First-principles data

With r2SCAN+rVV10, we obtain for an F atom (bonded to C, and to Hf of the surface) of intact adsorbed hexafluoroacetylacetone (enol) on clean monoclinic HfO2(-111) surface (at a coverage of 0.76/nm²) (remark: at best metastable, as a reacted form is lower) a fluorine–carbon bond length of 1.39 Å, a F–Hf bond length to the surface of 2.71 Å and a perpendicular height above the outermost heavy atom of the adsorbate-free substrate of 1.5 Å.
With PBEsol at r2SCAN's lattice, we obtain for interstitial F next to interstitial F in 4H-SiC in P63mc (4H polytype, charge 0, C1 symmetry) a F–C bond length at the defect of 1.564 Å and a d_avg(F–Si) for the defect F nearest to Si (2 Si neighbors) of 1.857 Å.
Calculations on an F atom (in C2F3O2; bonded to C; one of 3 alike) of the adsorbed product of the step OH* + CF3COOH → O2CCF3* + H2O on TiO2(001) (anatase, hydroxylated, terminal OH at 4.7 nm⁻²) (at a coverage of 0.78/nm²) with r2SCAN+rVV10 (remark: the real surface's full reconstruction is left out; the product may have lower forms) yield a fluorine–carbon bond length of 1.33 Å and a perpendicular height above the outermost heavy atom of the adsorbate-free substrate of 2.8 Å.
Calculations on an F atom (in CF2; bonded to C; one of 2 alike) of reacted CF3 (split into CF2 (on Si) and F (on Si)) on pristine (010) facet of Pnma NiSi (smallest lattice constant b) (at a coverage of 0.89/nm²) with r2SCAN+rVV10 (remark: the thin slab distorts; the surface is metastable, as it has a lower form; other products may be lower) yield a fluorine–carbon bond length of 1.35 Å and a perpendicular height above the outermost heavy atom of the adsorbate-free substrate of 2.4 Å.
With r2SCAN+rVV10, we obtain for an F atom (bonded to C; one of 3 alike) of intact adsorbed CF3COOH on Ru(0001) with a quarter monolayer of atomic oxygen adsorbed at hcp hollows in a (2×2) arrangement (at a coverage of 0.99/nm²) a fluorine–carbon bond length of 1.34 Å and a perpendicular height above the outermost heavy atom of the adsorbate-free substrate of 4.1 Å.
With r2SCAN+rVV10, we obtain for an F atom (bonded to C; one of 6 alike) of intact adsorbed hexafluoroacetylacetone (enol) on amorphous InGaZnO4 with 6.9 OH per nm² (coverage 0.86 per nm²) (remark: one small patch, and a learned potential made the glass; the surface is metastable, as it has a lower form; at best metastable, as a reacted form is lower; a bond of the surface opens) a fluorine–carbon bond length of 1.33 Å and a perpendicular height above the outermost heavy atom of the adsorbate-free substrate of 3.0 Å.
With r2SCAN+rVV10, we obtain for an F atom (in C2F3O2; bonded to C; one of 3 alike) of the adsorbed product of the step OH* + CF3COOH → O2CCF3* + H2O on α-cristobalite SiO2(101) with 4.9 single silanols per nm² (coverage 0.61 per nm²) (remark: the product may have lower forms) a fluorine–carbon bond length of 1.33 Å and a perpendicular height above the outermost heavy atom of the adsorbate-free substrate of 2.5 Å.
Calculations on an F atom (in C2F3O2; bonded to C; accepting an H bond from O; one of 3 alike) of the adsorbed product of the step OH* + CF3COOH → O2CCF3* + H2O on hydroxylated α-Al2O3(0001), with 15.3 bridging OH per nm² (coverage 0.73 per nm²) with r2SCAN+rVV10 (remark: the product may have lower forms) yield a fluorine–carbon bond length of 1.35 Å, a hydrogen-bond distance to the H of the donor O–H group of 2.08 Å and a perpendicular height above the outermost heavy atom of the adsorbate-free substrate of 2.5 Å.
With r2SCAN+rVV10, we obtain for an F atom (in CF2; bonded to C; one of 2 alike) of reacted CF3 (split into CF2 (on Co and Si) and F (on Si)) on bare CoSi2(111), ending in a Si-Co-Si trilayer (coverage 0.91 per nm²) (remark: other products may be lower) a fluorine–carbon bond length of 1.35 Å and a perpendicular height above the outermost heavy atom of the adsorbate-free substrate of 2.1 Å.
With r2SCAN+rVV10, we obtain for an F atom (bonded to C) of intact adsorbed CF on pristine NiAl (110) facet (at a coverage of 1.08/nm²) (remark: at best metastable, as a reacted form is lower) a fluorine–carbon bond length of 1.38 Å and a perpendicular height above the outermost heavy atom of the adsorbate-free substrate of 2.3 Å.
With r2SCAN+rVV10, we obtain for an F atom (in C5H3F6O2; bonded to C; one of 6 alike) of reacted hexafluoroacetylacetone (enol) (turned into C5H3F6O2 (with H from the slab, on Si)) on Si0.5Ge0.5(100)-(2×1) with the dangling bond of every dimer atom saturated by one H (at a coverage of 0.82/nm²) (remark: one random arrangement of the alloy; other products may be lower) a fluorine–carbon bond length of 1.34 Å and a perpendicular height above the outermost heavy atom of the adsorbate-free substrate of 4.6 Å.